r2SCAN ΔSCF on r2SCAN+rVV10 geometries run on AlN(0001) with 0.75 F per top-layer Al atom, surface Al atom (bonded to 3 N, and to C of the adsorbate; 1.7 Å below the adsorbate-free surface's top heavy atom; one of 2 alike) beside intact adsorbed AlMe3, surface concentration Γ = 1.00 nm⁻² (remark: its lab check passed, but had no case like this; the slab has an unscreened polarization field; the slab's own field lowers the top's lines by roughly 0.55 eV against the substrate's; its calibration, in a metal, may not carry over; a bond of the surface opens) finished: EB(Al 2p3/2) (adsorbate-free surface E_vac = 0, calibrated to one experimental line) = 79.90 eV
HSE06 ΔSCF on r2SCAN+rVV10 geometries run on Si(100)-(2×1), with one F on each dimer atom, Al atom (bonded to O and 2 C, and to F of the surface) of intact adsorbed AlMe2(OiPr), coverage 0.85 per nm² (remark: its lab check passed, but had no case like this; its calibration, in a metal, may not carry over; at best metastable, as a reacted form is lower) finished: EB(Al 2p3/2) (adsorbate-free surface E_vac = 0, calibrated to one experimental line) = 80.33 eV
HSE06 ΔSCF on r2SCAN+rVV10 geometries run on clean (100) surface of germanium with p(2×2) ordering of buckled dimers, Al atom (in C4H10Al; bonded to 2 C, and to Ge of the surface) of reacted AlEt3 (split into C4H10Al (on Ge) and C2H5 (on Ge)), surface concentration Γ = 0.78 nm⁻² (remark: its lab check passed, but had no case like this; its calibration, in a metal, may not carry over; other products may be lower) finished: EB(Al 2p3/2) (adsorbate-free surface E_vac = 0, calibrated to one experimental line) = 77.79 eV
RPBE ΔSCF on r2SCAN+rVV10 geometries run on clean (0001) surface of cobalt, Al atom (in CH3Al; bonded to C, and to 3 Co of the surface) of reacted AlMeCl2 (split into CH3Al (on Co) and 2 × Cl (on Co)), surface concentration Γ = 1.19 nm⁻² (remark: its lab check passed, but had no case like this; its calibration, in a metal, may not carry over; other products may be lower) finished: Al 2p3/2 BE (vs. EF, one-point calibration to experiment) = 72.50 eV
RPBE ΔSCF on r2SCAN+rVV10 geometries run on clean (111) surface of aluminum, surface Al atom (bonded to 3 Al, and to 3 F of the adsorbate; 1.2 Å above the adsorbate-free surface's top heavy atom) beside the adsorbed product of the step WF5* → WF4* + F* (earlier: WF6 dissociates at its bond to F), surface concentration Γ = 0.91 nm⁻² (remark: its lab check passed, but had no case like this; not fully relaxed in its magnetic state; may be in another magnetic state; the product may have lower forms) finished: Al 2p3/2 BE (vs. EF, one-point calibration to experiment) = 74.58 eV, aluminum 2p3/2 core-electron binding energy shift (ΔCEBE) from the same level in the substrate = 1.94 eV
r2SCAN ΔSCF on r2SCAN+rVV10 geometries run on bare, unpassivated (100) TiN, Al atom (in AlCl2; bonded to 2 Cl, and to N and Ti of the surface) of the adsorbed product of the step AlCl3 → AlCl2* + Cl*, surface concentration Γ = 0.86 nm⁻² (remark: its lab check passed, but had no case like this; its calibration, in a metal, may not carry over; the product may have lower forms) finished: Al 2p3/2 BE (vs. EF, one-point calibration to experiment) = 73.55 eV
PBEsol ΔSCF on r2SCAN+rVV10 geometries run on clean (110) surface of molybdenum, Al atom (bonded to C, and to 3 Mo of the surface) of intact adsorbed AlHMe2, surface concentration Γ = 0.89 nm⁻² (remark: its lab check passed, but had no case like this; partly dissociated, with a bond stretched by over 18%; its calibration, in a metal, may not carry over; at best metastable, as a reacted form is lower) finished: Al 2p3/2 BE (vs. EF, one-point calibration to experiment) = 72.61 eV
HSE06 ΔSCF on r2SCAN+rVV10 geometries run on amorphous HfO2 with 6.7 OH per nm², Al atom (in C6H19AlN3; bonded to 3 N, and to O of the surface) of reacted Al(NMe2)3 (turned into C6H19AlN3 (with H from the slab, on Hf and O)), coverage 0.84 per nm² (remark: its lab check passed, but had no case like this; one small patch, and a learned potential made the glass; its calibration, in a metal, may not carry over; other products may be lower) finished: EB(Al 2p3/2) (adsorbate-free surface E_vac = 0, calibrated to one experimental line) = 78.73 eV